{"formula": "V_O with added H near the a-SiO2/a-InGaZnO4 interface (model 2)", "case": "at a depth of 0.5 Å in amorphous SiO2 from interface 2", "xc": "hybrid DFT (HSE06)", "remark": "one site in one model; not checked against measurements", "E_bind of H (isolated-atom reference, positive = stable against loss of the atom), same charge +1 with and without the atom [eV]": 4.00}
{"formula": "SiO2 on Si(110)", "case": "Si dangling bond (backed by three Si, a centre of the Pb family) with added H near the interface, distance from interface 2 into the Si: 0.9 Å", "xc": "hybrid DFT (HSE06)", "remark": "one site in one model; a lower structure may be missing; this method missed its lab check", "E_bind of H (isolated-atom reference, positive = stable against loss of the atom), same charge 0 with and without the atom [eV]": 3.30, "binding energy relative to an isolated H atom with the Fermi level at the Si valence band maximum (positive = bound) [eV]": 3.14, "Eb vs. free H atom (EF at Si midgap, positive if bound) [eV]": 3.30, "binding energy referenced to a single H atom in vacuum (n-type limit with EF at the Si CBM, positive for exothermic binding) [eV]": 3.30}